Calculated properties

At the r2SCAN+rVV10 level, KAgAl<sub>2</sub>Cl<sub>8</sub> [R-3] shows an electron density-of-states effective mass of 0.48 mₑ, a N<sub>C</sub> (300 K) of 8.3e+18 per cm³, a splitting between the lowest and second-lowest conduction bands of 1.82 eV, an effective hole mass of 7.6 mₑ, a valence-band density-of-states effective mass of 12 mₑ and an effective density of states for holes at T = 300 K of 1.1e+21 per cm³.

At the r²SCAN level, Cu<sub>10</sub>ZnFe<sub>4</sub>Sn<sub>5</sub>S<sub>20</sub> [I-42m] shows an electron density-of-states effective mass of 0.75 mₑ, a N<sub>C</sub> (300 K) of 1.6e+19 per cm³, an energy difference from the first conduction band to the next with the same spin of 0.03 eV, an effective hole mass of 1.6 mₑ, a valence-band density-of-states effective mass of 3.0 mₑ and an effective density of states for holes at T = 300 K of 1.3e+20 per cm³.